{"compound": "amorphous MoO3 with 4.1 OH/nm² (model of the native oxide on Mo)", "system": "MoOF4 adsorbed, 1.46 nm² supercell", "method": "transition-state theory on optB88-vdW//r2SCAN+rVV10", "remark": "not checked against measurements; one patch of a glass that a learned potential made", "Arrhenius activation energy for molecular desorption (250 °C) [eV]": 0.90, "log10 k_des (k_des in s⁻¹) for desorption of the intact molecule at 150 °C": 6.2, "log10 k_des (k_des in s⁻¹) for desorption of the intact molecule at 250 °C": 8.3, "log10 k_des (k_des in s⁻¹) for desorption of the intact molecule at 350 °C": 9.6, "log10 k_des (k_des in s⁻¹) for desorption of the intact molecule at 450 °C": 10.6}
{"compound": "amorphous Al2O3 with 7.2 OH/nm²", "system": "bis(tert-butylimido)bis(dimethylamido)molybdenum adsorbed on a full inhibitor layer of bis(dimethylamino)dimethylsilane (bound by SiMe2(NMe2)2 + H* → SiC4H12N* + C2H7N; 1.8 per nm²), less one molecule per cell,, 1.11 nm² supercell", "method": "transition-state theory on r2SCAN+rVV10", "remark": "not checked against measurements; crowded by its periodic images; it binds more strongly between the inhibitors; one patch of a glass that a learned potential made; rates may be too high at low temperature; the slab has a lower form; with estimated vibrations", "Arrhenius activation energy for molecular desorption (250 °C) [eV]": 1.14, "log10 of the attempt frequency for molecular desorption in s⁻¹ at 250 °C": 19.7, "log10 k_des (k_des in s⁻¹) for desorption of the intact molecule at 150 °C": 6.1, "log10 k_des (k_des in s⁻¹) for desorption of the intact molecule at 250 °C": 8.7, "log10 k_des (k_des in s⁻¹) for desorption of the intact molecule at 350 °C": 10.5}
{"compound": "amorphous SiO2 with 4.1 OH/nm²", "system": "RuO4 adsorbed on a full inhibitor layer of methanesulfonic acid (bound by MeSO3H + OH* → CH3SO3* + H2O; 3.4 per nm²), less one molecule per cell,, 1.45 nm² supercell", "method": "transition-state theory on HSE06-D3(BJ)//r2SCAN+rVV10", "remark": "not checked against measurements; one patch of a glass that a learned potential made; the slab has a lower form; with estimated vibrations", "Arrhenius activation energy for molecular desorption (250 °C) [eV]": 0.52, "log10 k_des (k_des in s⁻¹) for desorption of the intact molecule at 150 °C": 9.2, "log10 k_des (k_des in s⁻¹) for desorption of the intact molecule at 250 °C": 10.4, "log10 k_des (k_des in s⁻¹) for desorption of the intact molecule at 350 °C": 11.2}
{"compound": "amorphous Si3N4 with 4.3 NH2 and 4.3 NH per nm²", "system": "dichlorobis(cyclopentadienyl)hafnium adsorbed on a full inhibitor layer of acetic acid (bound by AcOH + NH2* → C2H3O2* + NH3; 4.3 per nm²), 1.16 nm² cell", "method": "transition-state theory on rev-vdW-DF2//r2SCAN+rVV10", "remark": "not checked against measurements; one patch of a glass that a learned potential made; the slab has a lower form; with estimated vibrations", "Arrhenius activation energy for molecular desorption (250 °C) [eV]": 0.67, "log10 k_des (k_des in s⁻¹) for desorption of the intact molecule at 150 °C": 9.6, "log10 k_des (k_des in s⁻¹) for desorption of the intact molecule at 250 °C": 11.2, "log10 k_des (k_des in s⁻¹) for desorption of the intact molecule at 350 °C": 12.2}
{"compound": "bare TiN(100) slab", "system": "(cyclopentadienyl)indium adsorbed, 1.16 nm² supercell", "method": "transition-state theory on optB88-vdW//r2SCAN+rVV10", "remark": "not checked against measurements; its electronic state is in doubt", "Arrhenius activation energy for molecular desorption (250 °C) [eV]": 0.68, "log10 k_des (k_des in s⁻¹) for desorption of the intact molecule at 150 °C": 7.8, "log10 k_des (k_des in s⁻¹) for desorption of the intact molecule at 250 °C": 9.4, "log10 k_des (k_des in s⁻¹) for desorption of the intact molecule at 350 °C": 10.5, "log10 k_des (k_des in s⁻¹) for desorption of the intact molecule at 450 °C": 11.2}
{"compound": "bare (110) face of molybdenum", "system": "1-hexyne adsorbed, 1.12 nm² supercell", "method": "transition-state theory on optB88-vdW//r2SCAN+rVV10", "remark": "not checked against measurements", "Arrhenius activation energy for molecular desorption (250 °C) [eV]": 4.12, "log10 k_des (k_des in s⁻¹) for desorption of the intact molecule at 150 °C": -29.9, "log10 k_des (k_des in s⁻¹) for desorption of the intact molecule at 250 °C": -20.5, "log10 k_des (k_des in s⁻¹) for desorption of the intact molecule at 350 °C": -14.2, "log10 k_des (k_des in s⁻¹) for desorption of the intact molecule at 450 °C": -9.6}
{"compound": "bare (0001) face of ruthenium", "system": "RuO4 adsorbed on a full inhibitor layer of aniline (bound by aniline → C6H6N* + ½ H2; 1.9 per nm²), 1.57 nm² supercell", "method": "transition-state theory on r2SCAN+rVV10", "remark": "not checked against measurements; with estimated vibrations", "Arrhenius activation energy for molecular desorption (250 °C) [eV]": 4.70, "log10 of the attempt frequency for molecular desorption in s⁻¹ at 250 °C": 17.2, "log10 k_des (k_des in s⁻¹) for desorption of the intact molecule at 150 °C": -38.8, "log10 k_des (k_des in s⁻¹) for desorption of the intact molecule at 250 °C": -28.1, "log10 k_des (k_des in s⁻¹) for desorption of the intact molecule at 350 °C": -20.8}
{"compound": "bare Cu(111)", "system": "tetrakis(dimethylamido)hafnium adsorbed on a full inhibitor layer of HCOOH (bound by HCOOH → CHO2* + ½ H2; 6.7 per nm²), less one molecule per cell,, 1.48 nm² cell", "method": "transition-state theory on rev-vdW-DF2//r2SCAN+rVV10", "remark": "not checked against measurements; the inhibitors move aside, over an unknown barrier; with estimated vibrations", "Arrhenius activation energy for molecular desorption (250 °C) [eV]": 1.25, "log10 k_des (k_des in s⁻¹) for desorption of the intact molecule at 150 °C": 7.4, "log10 k_des (k_des in s⁻¹) for desorption of the intact molecule at 250 °C": 10.3, "log10 k_des (k_des in s⁻¹) for desorption of the intact molecule at 350 °C": 12.2}
{"compound": "bare W(110)", "system": "dicarbonyl(methylcyclopentadienyl)(nitrosyl)molybdenum adsorbed, 1.13 nm² cell", "method": "transition-state theory on r2SCAN+rVV10", "remark": "the adsorbed molecule has a nearly broken bond", "Arrhenius activation energy for molecular desorption (250 °C) [eV]": 7.10, "log10 of the attempt frequency for molecular desorption in s⁻¹ at 250 °C": 21.7, "log10 k_des (k_des in s⁻¹) for desorption of the intact molecule at 150 °C": -62.9, "log10 k_des (k_des in s⁻¹) for desorption of the intact molecule at 250 °C": -46.7, "log10 k_des (k_des in s⁻¹) for desorption of the intact molecule at 350 °C": -35.7, "log10 k_des (k_des in s⁻¹) for desorption of the intact molecule at 450 °C": -27.8}
{"compound": "amorphous HfO2 with 6.7 OH per nm²", "system": "iodoethane adsorbed, 1.19 nm² cell", "method": "transition-state theory on HSE06-D3(BJ)//r2SCAN+rVV10", "remark": "not checked against measurements; one patch of a glass that a learned potential made", "Arrhenius activation energy for molecular desorption (250 °C) [eV]": 0.92, "log10 k_des (k_des in s⁻¹) for desorption of the intact molecule at 150 °C": 5.3, "log10 k_des (k_des in s⁻¹) for desorption of the intact molecule at 250 °C": 7.4, "log10 k_des (k_des in s⁻¹) for desorption of the intact molecule at 350 °C": 8.8, "log10 k_des (k_des in s⁻¹) for desorption of the intact molecule at 450 °C": 9.8}